| formula | symmetry | case | method | result |
|---|---|---|---|---|
| Co3Pd | Imm2 | no spin | DFT-PBEsol | density of states within about 0.4 eV of the Fermi level 2.558 states/eV per atom; energy relative to the ferromagnetic start 308.9 meV per Co atom |
| La-Au compound LaAu2 | #74 | - | TPSS | density of states within about 0.4 eV of the Fermi level 0.714 states/eV per atom |
| Fe3 Se1 Te2 | #99 | -1.5% uniaxial strain along [100] | PBE+D3(BJ) | density of states within about 0.4 eV of the Fermi level 0.717 states/eV per atom; spin polarisation near the Fermi level 5.23 %; largest spin moment on one atom 2.074 μB; energy relative to the unstrained cell 0.863 meV/atom; uniaxial stress, positive in tension -0.951 GPa |
| Al4HfZrC5 (aluminum hafnium zirconium carbide) | #160 | +0.75% uniaxial strain along [11-20] | AM05 | density of states within about 0.4 eV of the Fermi level 0.159 states/eV per atom |
| Hf3Ta5Si8 (hafnium tantalum silicide) | #6 | - | DFT-PBE | density of states within about 0.4 eV of the Fermi level 0.478 states/eV per atom |
| Co8Sb3As | P4mm | spins ferromagnetic | DFT-PBEsol | density of states within about 0.4 eV of the Fermi level 1.317 states/eV per atom |
| Ti7IrSi8 (titanium iridium silicide) | #6 | +1% biaxial strain in the (001) plane | DFT-PBEsol | density of states within about 0.4 eV of the Fermi level 0.493 states/eV per atom; energy relative to the unstrained cell 2.270 meV/atom; mean in-plane stress, positive in tension 2.675 GPa |
| Mn-Co-Cu-Al compound Mn3CoCu2Al6 | #123 | - | DFT (LDA) | density of states within about 0.4 eV of the Fermi level 0.539 states/eV per atom; spin polarisation near the Fermi level -28.98 %; largest spin moment on one atom 1.975 μB |